## freestanding (110)-oriented tetragonal Hf0.5Zr0.5O2 (P42/nmc) thin film with a thickness of 6 cation layers, indexed using lattice parameters 3.6, 3.6 and 5.2 Å, Hf planes alternating with Zr planes, 1 O-to-NH exchange(s) per 26 Å² on each of the two surfaces
LDA on r²SCAN+rVV10 geometries results
remark: not checked against measurements; the bare film is only metastable; it may have no barrier to the lower form; only metastable
E_sub per O replaced by NH (referenced to the clean slab, NH3 consumed, H2O formed, negative if favored): 0.810 eV

## freestanding (110)-oriented tetragonal HfO2 (P42/nmc) thin film with a thickness of 8 cation layers, H2O adsorbed on both surfaces at 2 per 26 Å² each, indexed to lattice parameters 3.6, 3.6 and 5.2 Å
one-shot HSE06 on r²SCAN+rVV10 orbitals and geometries results
remark: the same calculation in r2SCAN+rVV10 missed its lab check; the bare film is only metastable; it may have no barrier to the lower form; only metastable
ΔE_ads per H2O vs. the bare slab (exothermic if negative): -1.489 eV

## isolated slab with 10 metal-atom layers built from bulk ferroelectric Pca21 ZrO2 in the (111) orientation, polar axis ∥ c, H2O adsorbed on both sides (4 per side per 46 Å² cell), the positive side losing 1 H⁺ per cell to the negative side
r²SCAN+rVV10 results
remark: not checked against measurements; the bare film is only metastable
ΔE per cell for H2O uptake by the bare film (ΔE < 0 is favorable): -11.780 eV